First-principles data

Compound & Symmetry & System & Method & Result \\
\hline
W6O15N & Pm, No. 6 & wavelength: 555, thickness: 200 & PBEsol & least plasma energy over polarisations 0.96 eV; ratio of the second-greatest to the greatest of the three principal plasma energies 0.69; width of the clear window above the lowest plasmon 0.74 eV; reflectance at 555 nm 19 %; plasmonic quality −ε1/ε2 at 555 nm 0.00; lightness L* 51 \\
Ba4Ni3H12 & Im-3m, No. 229 & wavelength: 555, thickness: 200 & PBEsol & least plasma energy over polarisations 2.49 eV; ratio of the second-greatest to the greatest of the three principal plasma energies 1; width of the clear window above the lowest plasmon 0.18 eV; reflectance at 555 nm 20 %; plasmonic quality −ε1/ε2 at 555 nm 0.00; lightness L* 52 \\
Sr2LaO3 & C2/m & - & r2SCAN+rVV10 & least plasma energy over polarisations 1.45 eV; ratio of the second-greatest to the greatest of the three principal plasma energies 0.63; share of sunlight that a flat surface absorbs 57 %; transmittance of daylight through a film 10 nm thick 91 %; plasmonic quality −ε1/ε2 at 633 nm 1.15; reflectance at 633 nm 53 % \\
PbLuMn2Te8 & Amm2 & - & r2SCAN+rVV10 & least plasma energy over polarisations 0.19 eV; ratio of the second-greatest to the greatest of the three principal plasma energies 0.99; share of sunlight that a flat surface absorbs 50 %; transmittance of daylight through a film 10 nm thick 52 %; plasmonic quality −ε1/ε2 at 633 nm 0.00; reflectance at 633 nm 25 % \\